Compound  System  Functional  Remark  Average cation charge from Bader analysis in cation layer 1 [e]  Average cation charge from Bader analysis in cation layer 2 [e]  Average cation charge from Bader analysis in cation layer 3 [e]  Average cation charge from Bader analysis in cation layer 4 [e]  Average cation charge from Bader analysis in cation layer 5 [e]  Average cation charge from Bader analysis in cation layer 6 [e]
short-circuited VN(001)/KNbO3(001)/VN(001) heterostructure with KNbO3 in the tetragonal P4mm phase  17 cation planes thick, ending in KO, rock-salt VN strained to fit the film, abrupt single-domain model, polarity named as it started, planes counted from the interface that the polarization points away from  r2SCAN+rVV10  not checked against measurements; the film lost most of its polarization as it relaxed  0.81  2.72  0.83  2.80  0.83  2.82
short-circuited Pt(001)/BaTiO3(001)/Pt(001) capacitor with a tetragonal P4mm film  17 cation planes thick, ending in TiO2, at -3% biaxial strain, fcc Pt strained to fit the film, abrupt single-domain model, planes counted from the interface that the polarization points away from  r2SCAN+rVV10  not checked against measurements  2.21  1.57  2.27  1.56  2.27  1.56
short-circuited Rh(111)/Pca2_1-Hf0.5Zr0.5O2(001)/Rh(111) heterostructure  d = 8 cation planes, ordered cation sublattice, fcc Rh strained to be commensurate with the film, one domain, abrupt junctions, P referred to cubic fluorite and pointing toward higher plane numbers  r2SCAN+rVV10  not checked against measurements; the electrode is strained by up to 5.4%  2.59  2.67  2.67  2.67  2.67  2.67
short-circuited metal-ferroelectric-metal capacitor with (001)-oriented Pca21 Hf0.5Zr0.5O2 and NbN(110) electrodes  8 cation planes thick, ordered alloy, rock-salt NbN strained to fit the film, abrupt single-domain model, polarization counted from cubic fluorite, planes counted from the interface that the polarization points away from  r2SCAN+rVV10  not checked against measurements  2.58  2.67  2.67  2.67  2.67  2.67
short-circuited Ru(0001)/Pca2_1-Hf0.5Zr0.5O2(111)/Ru(0001) heterostructure  6 cation planes thick, ordered alloy, hcp Ru strained to fit the film, abrupt single-domain model, polarization counted from cubic fluorite, polarized from bottom to top, with one added O atom in the top electrode, one per 45 Å², neutral cell, planes counted from the interface that the polarization points away from  r2SCAN+rVV10  not checked against measurements  2.57  2.67  2.67  2.67  2.67  2.53
a shorted capacitor of wurtzite AlN (0001) between MoSi2(110) electrodes  8 cation planes thick, tetragonal MoSi2 strained to fit the film, abrupt single-domain model, polarized from bottom to top, with one N moved from the film's outermost layer into the electrode at the top interface, one per 75 Å², neutral cell, planes counted from the interface that the polarization points away from  r2SCAN+rVV10  not checked against measurements; an electrode reconstructed  2.39  2.40  2.40  2.40  2.40  2.40
short-circuited TiN(111)/Hf0.5Zr0.5O2(001)/TiN(111) capacitor with a polar Pca2_1 film and Ti-terminated electrodes  8 cation planes thick, ordered alloy, rock-salt TiN strained to fit the film, abrupt single-domain model, polarization counted from cubic fluorite, polarized from bottom to top, with one O vacancy between cation planes 7 and 8 from the bottom, on a site that is threefold in the bulk, one per 79 Å², neutral cell, planes counted from the interface that the polarization points away from  r2SCAN+rVV10  not checked against measurements; the film became distorted at an interface  2.19  2.67  2.67  2.67  2.67  2.64
short-circuited Mo(110)/Pca2_1-Hf0.5Zr0.5O2(001)/Mo(110) heterostructure  8 cation planes thick, ordered alloy, bcc Mo strained to fit the film, abrupt single-domain model, polarization counted from cubic fluorite, with 1/6 O removed for each outermost cation at its top interface, polarized toward the top interface, planes counted from the interface that the polarization points away from  r2SCAN+rVV10  not checked against measurements  2.45  2.67  2.67  2.67  2.67  2.67